DFT results

Task: estimate the GGA-PBEsol result for In$_{5}$AlP$_{2}$As$_{4}$ [#99] (-2% [110] uniaxial strain).
Answer: avg. transverse strain ε$_{T}$ 0.456 %

Task: estimate the LDA result for La2FeNiO6 [R-3] (remark: doubtful: the cells may be in different spin or electronic states, so their differences needn't come from the stated change).
Answer: magnetic moment 0.4 μB per atom

Task: estimate the PET-OMat-S (machine-learned potential) result for Sc$_{2}$Rh$_{4}$ZnSn [#166] (remark: without LO-TO splitting).
Answer: highest phonon wavenumber at q = 0 (without LO–TO splitting) 244 1/cm

Q: What does r2SCAN+SOC give for La$_{2}$Cu$_{2}$O$_{5}$ [#55] (biaxially strained by +0.8% in the (100) plane)?
A: The calculated E$_{gap}$ is 0.0 eV.

Q: What does LDA give for A15 Nb3Si [Pm-3n] (+1.2% biaxial strain in the (111) plane)?
A: The calculated E$_{gap}$ is 0.0 eV.
Experiment gives unstrained Nb3Si (A15, Pm-3n) a band gap of 0 eV (a metal, no gap).

Task: estimate the OFR2 result for 1T-tantalum(IV) sulfide [#164] (+2% uniaxial deformation along [11-20], cell otherwise fixed).
Answer: density of electronic states g(E) within roughly 0.2 eV on either side of the Fermi level 0.556 states/eV per atom and average band velocity magnitude at E$_{F}$ 4.912 10⁵ m/s

Q: What does WC give for karelianite (vanadium trioxide)?
A: The density of electronic states g(E) within roughly 0.2 eV on either side of the Fermi level is 0.720 states/eV per atom, the spin polarization near E$_{F}$ is 54.57 % and the maximum local spin moment is 0.956 Bohr magnetons.
In experiments on V2O3 (R-3c), the ordered moment is 1.2 μB (for V).

Task: estimate the HSE result for manganese(II) telluride [#194] ((0001)-plane biaxial strain: +2%, cell clamped out of plane).
Answer: magnetic moment 0.0 μB per atom